Within r²SCAN+rVV10//rev-vdW-DF2, the decomposition of surface-bound N₂O to surface-bound N₂ and O on Ru(0001) with 7.9 coadsorbed CO per nm² (1.02 nm² cell) (remark: the same calculation in rev-vdW-DF2 missed its lab check on clean surfaces' barriers) is found to have an activation barrier from the adsorbed reactant of 0.38 eV, a reverse activation barrier from the separately adsorbed products of 3.12 eV, an energy of the transition state relative to the gas-phase reactant of -0.70 eV and an energy of the transition state less that on the clean surface, both relative to the gas of 0.74 eV.
Within PBE0-D3(BJ)//ωB97X-D3(BJ), the gas-phase ion-pair formation e⁻ + GeMe(SiH3) → GeMe⁺ + SiH3⁻ + e⁻ (remark: not checked against measurements) is found to have a thermochemical threshold energy at 0 K of 8.07 eV.